DFT results

Crystal & Space group & Case & Functional & Calculated energy band gap [eV] & experimental value \\
\hline
RhNi2Ag3 & P4/mmm & - & LDA & 0.00 & - \\
Mg6IrPd2 & P-3m1 & - & PBEsol & 0.00 & - \\
Bi$_{2}$ScAlO$_{6}$ & R3 & - & HSE06 & 4.28 & - \\
ordered Ba$_{0.25}$Sr$_{0.75}$S & P4/mmm & - & HSE06 & 3.20 & - \\
chalcopyrite MgSnP$_{2}$ & - & +3.6% uniaxial deformation along [110], cell otherwise fixed & BLYP & 1.08 & - \\
molybdenum mononitride (MoN) & P6$_{3}$/mmc & +1.5% uniaxial deformation along [0001], cell otherwise fixed & HSE06 & 0.00 & unstrained MoN (phase not stated): band gap = 0 eV (a metal, no gap) \\
Cu$_{4}$Si & I4/m & +0.75% uniaxial deformation along [001] & optB88-vdW & 0.00 & - \\
Y2Ir2Ga & Immm & - & LDA & 0.00 & - \\
PbGe$_{2}$Si$_{2}$ & R3m & in the SnGe$_{2}$Si$_{2}$ lattice & LDA & 0.00 & - \\
hexagonal cadmium(II) selenide & - & +1.5% uniaxial deformation along [11-20] & MS-B86bl & 0.87 & unstrained CdSe (P63mc): band gap = 1.8 eV (295 K) \\
Sc$_{3}$TiAu$_{4}$ & P4/mmm & - & HSE06 & 0.00 & - \\
cotunnite HfO2 & Pnma & -2% uniaxial strain along [010] & HSE06 & 4.73 & unstrained HfO2 (monoclinic, P21/c): band gap = 5.7 eV \\